{"formula": "2H-aluminum nitride", "case": "Niᵢ defect", "xc": "r2SCAN with HSE06 band edges", "number of singly occupied orbitals in the +2 charge state": 2, "number of singly occupied orbitals in the +1 charge state": 1, "number of singly occupied orbitals in the 0 charge state": 0.00, "number of singly occupied orbitals in the -1 charge state": 1}